At the r2SCAN meta-GGA level, Y2GaSbO7 (No. 74) (remark: without LO-TO splitting) shows a highest zone-center phonon of 786 cm-1.
According to r2SCAN meta-GGA, Cu3ScO6 (No. 65) has a mean phonon frequency (Cu) of 263 cm-1, a mean phonon frequency (Sc) of 221 cm-1 and a mean phonon frequency (O) of 451 cm-1.